TiO2(B) (space group C2/m, #12) by HSE06 hybrid DFT → theoretical least direct gap 4.65 eV, density 3.75 g/cm³, energy above competing phases -159 meV/atom; vs experimental value: density 3.73 g/cm³ (TiO2(B), monoclinic); TiO2 (anatase, I41/amd): smallest direct gap 3.5 eV